Computed values

r²SCAN + harmonic transition-state theory predicts that a normal near-interface C-C bond in model 4 of the polar-face SiO2/4H-SiC stack (1.1 Å into the 4H-SiC from interface 1, the Si face, (0001), of 4H-SiC against SiO2, total charge 0, reaction: C-C + NH3 → C-NH2 + H-C) (remark: one path at one site in one model; only H's modes are counted, with one too many at the saddle; no tunnelling; not checked against measurements) has a k_H/k_D for the forward reaction at 125 °C of 1.0, a k_H/k_D for the forward reaction at 400 °C of 1.0, a ratio of reverse rate constants for H and D, k_r(H)/k_r(D), at 125 °C of 0.8 and a ratio of reverse rate constants for H and D, k_r(H)/k_r(D), at 400 °C of 0.9.
r²SCAN + harmonic transition-state theory gives an N dangling bond (backed by two Si) near the interface of nitrided SiO2 on Si(001) (1.9 Å into the amorphous SiO2 from interface 2, total charge 0, reaction: N-H → bare N + H in a nearby bond) (remark: one path at one site in one model; only H's modes are counted; no tunnelling; not checked against measurements) a k_H/k_D for the forward reaction at 125 °C of 5.4, a k_H/k_D for the forward reaction at 400 °C of 2.8, a ratio of reverse rate constants for H and D, k_r(H)/k_r(D), at 125 °C of 2.5 and a ratio of reverse rate constants for H and D, k_r(H)/k_r(D), at 400 °C of 1.8.